DFT results

- F-terminated amorphous HfO2 (6.7 F nm⁻²), Ta atom (bonded to 5 Cl, and to F of the surface) of intact adsorbed TaCl5, at a coverage of 0.84/nm²: r2SCAN on r2SCAN+rVV10 geometries (remark: one small patch, and a learned potential made the glass; the surface is metastable, as it has a lower form; less sure, as electrons probably drifted into a level that the hole pulls down) Bader charge of Ta (with the core hole, counting its charge) 2.29 e, adsorbate's gain of Bader electrons with the core hole (which overstates the charge transfer) 0.35
- the reaction CH2CHCH2* → CH2CCH2* + H* on Si-terminated NiSi2(111) precovered with 15.6 Ni per nm², 1.15 nm² cell: optB88-vdW//rev-vdW-DF2 (remark: not checked against measurements) reaction energy (each species adsorbed separately) 0.95 eV